DFT results

formula & space group & case & theory & result \\
\hline
CdGeZn2O4 & P2/m & keeping the CdSnZn2O4 lattice & HSE06 & theoretical Eg (direct) 2.532 eV; 50th-percentile optical transition energy 5.989 eV \\
C20H10N4S2 & P-1 & at 2 GPa & rVV10 & theoretical Eg (direct) 0.799 eV \\